Calculations on a C atom (in C2H6Al; bonded to 2 H, C and Al) of the adsorbed product of the step O-AlEt2* → O-AlHEt* + CH2=CH2 (earlier: AlEt3 monomer binds at O-H and loses Et as C2H6) on hydroxylated α-cristobalite SiO₂(101) (single silanols, 4.9 OH/nm²) (adsorbate coverage of 0.61 per nm²) with PBEsol ΔSCF on r2SCAN+rVV10 geometries (remark: its lab check passed, but had no case like this; the product may have lower forms) yield a C 1s core-level binding energy (CLBE, from the surface's pre-adsorption vacuum level, aligned to one measured peak) of 288.99 eV.
With r2SCAN ΔSCF on r2SCAN+rVV10 geometries, we obtain for a C atom (in C4H10O3P; bonded to 2 H, C and P) of reacted BuPO3H2 (split into C4H10O3P (on Hf) and H (on O)) on OH-terminated amorphous HfO₂ (6.7 OH nm⁻²) (adsorbate coverage of 0.42 per nm²) (remark: its lab check passed, but had no case like this; one small patch, and a learned potential made the glass; other products may be lower) a C 1s core-level binding energy (CLBE, from the surface's pre-adsorption vacuum level, aligned to one measured peak) of 289.47 eV.
With HSE06 ΔSCF on r2SCAN+rVV10 geometries, we obtain for a C atom (in C4H12NSi; bonded to 2 H, N and C; one of 2 alike) of the adsorbed product of the step O-H* + SiH2(NEt2)2 → O-SiH2(NEt2)* + HNEt2 on chlorinated α-Al2O3(0001), with 5.1 terminal Cl and 5.1 bridging OH per nm² (coverage 0.73 per nm²) (remark: its lab check passed, but had no case like this; the product may have lower forms) a C 1s core-level binding energy (CLBE, from the surface's pre-adsorption vacuum level, aligned to one measured peak) of 291.82 eV.